Calculated properties

Hg2SnSiAs4 (space group I-42m, no. 121) | r²SCAN | formation enthalpy: 0.0 eV/atom
ReSTe (space group F-43m) | PET-OMat-S (machine-learned potential) | formation enthalpy: -0.4 eV/atom